Calculated properties

compound, symmetry, case, method, remark, result
monoclinic CoMnS3, P21/m, "(100) slab, thickness t = 11.3 Å", HSE, -, N(E) within ~0.2 eV of E_F 0.132 states/eV per atom; DOS spin polarization near E_F 100 %; highest spin magnetic moment among all atomic sites 3.538 μB
monoclinic Ca2N2I, C2/c, "(010) slab, thickness t = 6.1 Å", LDA, -, N(E) within ~0.2 eV of E_F 0.343 states/eV per atom
rhombohedral BaRhPt2Ga4, R-3m, -, r²SCAN+SOC, doubtful: it includes the strain energy of another functional's geometry, formation enthalpy -0.70 eV atom⁻¹
Pd3Te2, R32, "neutral Pd-on-Te antisite, 35-atom cell, Pd-rich", PET-MAD-S 1.6 (machine-learned potential), -, formation energy E_f 1.59 eV
AgCu7, Cmmm, "Li substituting for Ag, 1 in 4", r²SCAN, -, "a 5.170 Å; cell parameter along the b axis 10.34 Å; length of lattice vector c 3.604 Å; ⟨d_NN⟩ (dopant site, 12-fold coordination) 2.567 Å; relative change in volume per atom -1.317 %"
monoclinic LiSn2BiSe4, P2/m, "neutral lithium antisite on the bismuth site, pure-element reservoirs, 32-atom supercell", PET-OMAD-S (machine-learned potential), -, formation energy E_f -1.21 eV
monoclinic Ag2In2Se3Te, C2, "gallium atom occupying an indium lattice site, 1 of 8 replaced", r²SCAN+D3(BJ), -, substitution energy E_sub 0.04 eV
orthorhombic InGaSe3, Cmc21, -, r²SCAN+D3(BJ), -, mean atomic volume 25.6 Å3/atom
rhombohedral SrNiH6, R-3m, "(11-20) slab, thickness t = 11.6 Å", HSEsol+SOC, -, E_vac − E_CBM 3.39 eV
Cu3Au-type CrPt3, -, "(111) slab, thickness t = 6.7 Å", r²SCAN, -, N(E) within ~0.2 eV of E_F 1.252 states/eV per atom; DOS spin polarization near E_F 48.25 %; highest spin magnetic moment among all atomic sites 3.660 μB
Sr2Fe2OSe2F2, I4/mmm, "(100) surface, 6.0 Å film", HSE, doubtful: it includes the strain energy of another functional's geometry, surface energy γ 0.97 J/m²
perovskite YGaO3, Pnma, "Sn substituting for Ga, 1 in 8", HSE, -, calculated largest spacing between adjacent energy levels near the Fermi level 4.853 eV; calculated energy gap between occupied and unoccupied states 0.000 eV